Computed values

CN adsorbed on the Ru(10-11) surface by rev-vdW-DF2 (remark: this method missed its lab check) => formation energy (against CH4(g), NH3(g) and H2(g)) 1.10 eV